Zn substituting for Al at the Σ5 (310)[001] symmetric tilt grain boundary in L12 Al3Sc, substituting on the most open Al site, one solute atom per 1.06 nm² by DFT (r2SCAN) (remark: not checked against measurements) → segregation energy relative to a substitutional site in bulk Al3Sc (negative = favorable segregation) -0.09 eV